At the DFT (PBE) level, WGeSi(1 1 0) surface (I4mm, no. 107) (11.6 Å film) shows a work function φ of 4.34 eV.

At the DFT (PBEsol) level, HfNi2Si2(1 0 0) surface (I4/mmm, no. 139) (3.7 Å film) shows a work function φ of 4.49 eV.

According to DFT (LDA), the (010) surface of TaNbCN (Cm) (9.0 Å film) has a work function φ of 4.42 eV.

At the r2SCAN+rVV10 level, an atomically thin sheet of Pt2SSe3 (P2/m, no. 10) (2 layers) shows a work function φ of 4.78 eV.

At the DFT (PBE) level, MoSi(0 0 1) surface (P2_13, no. 198) (9.8 Å film) shows a work function φ of 4.13 eV.

At the DFT (PBEsol) level, L10 CoPt(1 1 0) surface (P4/mmm, no. 123) (11.3 Å film) shows a work function φ of 5.25 eV.

According to DFT (r2SCAN), a (11-20) slab of yttrium hypocarbide (about 7 Å thick, with La for the outermost Y) has a work function φ of 2.39 eV.

At the DFT (LDA) level, C49-titanium disilicide(0 0 1) surface (8.9 Å film) shows a work function φ of 4.71 eV. Experiment gives TiSi2 (Fddd) a work function of 3.95 eV.

According to PBE+D3(BJ), an atomically thin sheet of SnCuO2 (P4mm, no. 99) (3 layers) has a work function φ of 5.12 eV.

At the PBE+D3(BJ) level, a (100) film of InSb (about 14 Å thick, with P for the outermost Sb) shows a work function φ of 4.33 eV.

At the DFT (LDA) level, a (001) slab of elemental ruthenium (about 10 Å thick, with Cu for the outermost Ru) shows a work function φ of 4.72 eV.

At the DFT (r2SCAN) level, an atomically thin sheet of MoSTe (R3m, no. 160) (5 layers) (remark: doubtful) shows a work function φ of 3.37 eV.

According to DFT (PBEsol), TaNbC2(11-20) surface (P-6m2, no. 187) (3.7 Å film) has a work function φ of 4.00 eV.

According to DFT (PBEsol), the (1 1 0) surface plane of vacancy-ordered double perovskite cesium hexachlorotungstate(IV) (3.6 Å film) has a work function φ of 3.99 eV.

According to DFT (r2SCAN), Pt2Mo-type VNi2(1 1 0) surface (Immm, no. 71) (10.2 Å film) has a work function φ of 4.95 eV.

At the DFT (PBEsol) level, the (10-10) surface of L11 NiCu (R-3m) (4.9 Å film) shows a work function φ of 4.77 eV.

At the DFT (PBEsol) level, the (100) surface of RuPdNiSi6 (I4mm) (3.9 Å film) shows a work function φ of 4.50 eV.

According to DFT (LDA), the (101) surface of TiSb2 (I4/mcm) (6.5 Å film) has a work function φ of 4.70 eV.

According to DFT (PBEsol), Ta3CN2(0 1 0) surface (Ama2, no. 40) (9.1 Å film) has a work function φ of 4.44 eV.

At the DFT (PBEsol) level, a (001) slab of MgCuAl2 (about 7 Å thick, with Zn for the outermost Al) shows a work function φ of 4.09 eV.

According to DFT (PBE), Cu3Zn(11-20) surface (R-3m, no. 166) (3.8 Å film) has a work function φ of 4.08 eV.

At the DFT (PBEsol) level, substitutional Fe on the Cr site in a sheet of chromium(III) oxide chloride (1 in 8) (remark: doubtful) shows a work function φ of 5.71 eV.

According to DFT (PBE), a (10-10) slab of tantalum(III) nitride (about 8 Å thick, with V for the outermost Ta) has a work function φ of 3.78 eV.

At the DFT (PBE) level, gold(1 1 1) surface (9.4 Å film) shows a work function φ of 5.18 eV. Experiment gives it a work function of 5.31 eV (fcc, (111) face).